Computed values

Compound  Symmetry  Theory  Result  lab value
C3ClN  P21/m  r2SCAN+D4  mass density 1.62 g cm⁻³; energy relative to the most stable decomposition products 759 meV/atom  -
Ga2HgLuZr  Pmc21  DFT-r2SCAN  mass density 10.07 g cm⁻³; energy relative to the most stable decomposition products 47 meV/atom; cohesive energy Ec 3.79 eV/atom; electronic DOS g(EF) 0.50 per eV per atom  -
Eu3Ga4Ni4  I-43m  DFT-PBE  mass density 7.71 g cm⁻³; energy relative to the most stable decomposition products -20 meV/atom; cohesive energy Ec 3.71 eV/atom; electronic DOS g(EF) 0.83 per eV per atom  -
MnCrF6  P-1  DFT-r2SCAN  mass density 3.88 g cm⁻³; cohesive energy Ec 4.44 eV/atom  -
NbSi  Pnma  DFT-r2SCAN  mass density 6.54 g cm⁻³; energy relative to the most stable decomposition products 60 meV/atom; cohesive energy Ec 6.14 eV/atom; electronic DOS g(EF) 0.54 per eV per atom  -
SrAl2Se4  I-4  DFT-PBE  mass density 3.82 g cm⁻³; energy relative to the most stable decomposition products 51 meV/atom; cohesive energy Ec 3.93 eV/atom  -
BrF3  Cmc21  r2SCAN+rVV10  mass density 3.81 g cm⁻³; energy relative to the most stable decomposition products -27 meV/atom; cohesive energy Ec 1.99 eV/atom  -
BaF5Fe  Cm  DFT-r2SCAN  mass density 4.64 g cm⁻³; cohesive energy Ec 4.85 eV/atom  BaF5Fe (phase not stated): density = 4.52 g/cm³ (tetragonal, calculated from X-ray cell, X-ray density)